Calculated properties

At the DFT (PBE) level, HfWC2 (P3m1) shows a volume of 14.1 Å³ per atom.
According to DFT (PBEsol), zinc metasilicate (Ibam) (+1% uniaxial deformation along [010], cell otherwise fixed) has an electron effective mass of 0.46 electron masses.